DFT (r2SCAN) predicts that CaSr2SbO6 in C2/m has a magnitude of C_Q(Ca) of 1.09 MHz, a highest nuclear quadrupole resonance frequency of calcium of 0.231 MHz, an electric field gradient V_zz at Sb of -1.09 ×10²¹ V/m², an EFG asymmetry parameter η at the Sb site of 0.56, a magnitude of C_Q(Sb) of 14.3 MHz and a highest nuclear quadrupole resonance frequency of antimony of 4.07 MHz.
r²SCAN+rVV10 gives CaTlSbI6 in P312 a splitting of the top two valence bands of 0.61 eV.